Calculated properties

When LiBe(CO3)F (P31c, trigonal) is calculated with HSE06, the V/N is 11.9 Å³ per atom.
When SrHf3O4N2 (P1, triclinic) is calculated with r²SCAN, the V/N is 13.2 Å³ per atom.
When TiTaVB6 (P6mm) is calculated with PBE, the V/N is 8.5 Å³ per atom.
When KLiPbCl6 (R3, rhombohedral) is calculated with r2SCAN+rVV10, the V/N is 27.1 Å³ per atom.